First-principles data

With harmonic transition-state theory on rev-vdW-DF2, we obtain for the reaction Ru(dmpd)2* → Ru(CH3C(CH)CHC(CH2)CH3)(dmpd)* + H* on Ru(0001) precovered with 7.5 O per nm² (1.59 nm² cell, dmpd: 2,4-dimethylpentadienyl) (remark: this method missed its lab check on clean surfaces' barriers; any barrier to entering the layer is left out; may be too fast, as any rise to the separated fragments isn't counted) a log10 of the unblocked reaction probability per gas-surface encounter at 300 °C (no blocking by the layer) of 0.0.
With harmonic transition-state theory on r²SCAN+rVV10//rev-vdW-DF2, we obtain for the reaction MoBr4* → MoBr3* + Br* on Mo(110) precovered with 3.6 C2H5 per nm² (1.12 nm² cell) (remark: the same calculation in rev-vdW-DF2 missed its lab check on clean surfaces' barriers; the saddle has no imaginary mode on a rigid slab; an earlier saddle may be higher; may be too fast, as any rise to the separated fragments isn't counted; further bonds break past the saddle) a log10 of the unblocked reaction probability per gas-surface encounter at 300 °C (no blocking by the layer) of 0.0.